First-principles data

In experiments on Al2 O5 Si1 (sillimanite, Pnma), the formation enthalpy is -2587.8 kJ/mol, or -3.3525 eV/atom (298 K). Al2 O5 Si1 in No. 12 was studied in DFT-r2SCAN, where its formation energy equals -3.05 eV per atom.
Within DFT-r2SCAN, VCrGaN in Pmma is found to have a formation energy of -0.68 eV per atom.
Within DFT-r2SCAN, Fe10 Ge2 Y1 in No. 139 is found to have a formation energy of -0.14 eV per atom.
Within DFT-r2SCAN, Nb2 Sb1 Ti3 in No. 158 is found to have a formation energy of -0.29 eV per atom.
Within DFT-r2SCAN, Be1 Co4 Pd6 Pt4 in No. 139 is found to have a formation energy of -0.14 eV per atom.
Within r2SCAN+rVV10, As1 In3 S6 in No. 166 is found to have a formation energy of -0.41 eV per atom.
Within r2SCAN+rVV10, Ag1 Sb1 Te3 in No. 160 is found to have a formation energy of -0.05 eV per atom.
O1 Pt1 Sn1 in No. 2 was studied in r2SCAN+rVV10, where its formation energy equals -1.14 eV per atom.
Cu1 Hf2 Si3 in No. 59 was studied in DFT-r2SCAN, where its formation energy equals -0.60 eV per atom.
La2 Te7 Y2 in No. 115 (no spin) was studied in r2SCAN+rVV10, where its formation energy equals -1.61 eV per atom.
Within r2SCAN+rVV10, Pd2 Se3 in No. 15 (no spin) is found to have a formation energy of -0.31 eV per atom.
Within DFT-r2SCAN, Fe1 Ge3 Ni2 in No. 62 is found to have a formation energy of -0.14 eV per atom.
CuZnV2O6 in P1 was studied in r2SCAN+U, where its formation energy equals -1.93 eV per atom.
MgMnB4 in P6/mmm was studied in DFT-r2SCAN, where its formation energy equals -0.25 eV per atom.
Within r2SCAN+U+rVV10, Cu1 F4 Fe2 O2 in No. 136 is found to have a formation energy of -2.02 eV per atom.
F5 Ir1 Ti1 in No. 38 was studied in r2SCAN+U, where its formation energy equals -2.73 eV per atom.